HSE06 hybrid DFT predicts that ordered LiCdBr0.5Cl2.5 [#1] has an atomic volume of 23 Å³ per atom. r²SCAN+D3(BJ) predicts that AuCs2F6Li [#139] has an atomic volume of 17 Å³ per atom.